Task: estimate the r²SCAN+U result for CuTi3O6 [Pmma, #51] (nonmagnetic calculation).
Answer: formation enthalpy -2.93 eV atom⁻¹

Task: estimate the r2SCAN result for LiAgGeO2 [I-4, #82].
Answer: formation enthalpy -1.28 eV atom⁻¹

Q: What does r²SCAN+rVV10 give for Y2ZrGeTe6 [P2, #3]?
A: The formation enthalpy is -1.13 eV atom⁻¹.

Q: What does r2SCAN give for LaMo3N5 [Pma2, #28]?
A: The formation enthalpy is -0.91 eV atom⁻¹.

Task: estimate the r2SCAN result for Ga5C4 [C2].
Answer: formation enthalpy 0.04 eV atom⁻¹

Task: estimate the r²SCAN+rVV10 result for CuIn3Te5 [Cc].
Answer: formation enthalpy -0.37 eV atom⁻¹

Task: estimate the r²SCAN+rVV10 result for ZrRuF8 [Cccm, #66].
Answer: formation enthalpy -2.98 eV atom⁻¹

Task: estimate the r²SCAN+rVV10 result for PtAlCrSe4 [C2/m].
Answer: formation enthalpy -0.59 eV atom⁻¹

Task: estimate the r2SCAN result for ordered Ga0.8Al0.2As [R3m, #160].
Answer: formation enthalpy -0.49 eV atom⁻¹

Task: estimate the r2SCAN result for NaFe4N4 [R-3m, #166].
Answer: formation enthalpy -0.14 eV atom⁻¹

Task: estimate the PBEsol result for MnFeB2 [I41md, #109].
Answer: formation enthalpy -0.48 eV atom⁻¹

Task: estimate the HSEsol result for Cs6CaSn8 [Pa-3, #205].
Answer: formation enthalpy -0.34 eV atom⁻¹

Q: What does r2SCAN give for CaCo2AlSi2 [Cmcm, #63]?
A: The formation enthalpy is -0.47 eV atom⁻¹.

Q: What does r2SCAN give for Sc2Re [Pm, #6]?
A: The formation enthalpy is -0.14 eV atom⁻¹.

Task: estimate the r2SCAN result for Mg2Ga2O3 [Cm, #8].
Answer: formation enthalpy -1.95 eV atom⁻¹

Task: estimate the r²SCAN+rVV10 result for Cu2Ta2Se5 [P2, #3].
Answer: formation enthalpy -0.69 eV atom⁻¹

Q: What does r2SCAN give for Ta7Si [C2/m, #12]?
A: The formation enthalpy is -0.23 eV atom⁻¹.

Task: estimate the r²SCAN+rVV10 result for SbICl2 [P-1, #2].
Answer: formation enthalpy -0.82 eV atom⁻¹

Q: What does r2SCAN give for Zr8C5 [R-3m, #166]?
A: The formation enthalpy is -0.83 eV atom⁻¹.

Q: What does r2SCAN give for Cu2Zn2O3 [Pca21]?
A: The formation enthalpy is -1.11 eV atom⁻¹.

Task: estimate the r2SCAN result for Sr3AlWN5 [P-1].
Answer: formation enthalpy -1.20 eV atom⁻¹

Task: estimate the r²SCAN+rVV10 result for Sb3Te7 [C2, #5].
Answer: formation enthalpy -0.09 eV atom⁻¹

Task: estimate the r2SCAN result for VFe [I4/mcm, #140].
Answer: formation enthalpy 0.25 eV atom⁻¹

Q: What does r²SCAN+rVV10 give for Zn2Sb2S5 [P2]?
A: The formation enthalpy is -0.54 eV atom⁻¹.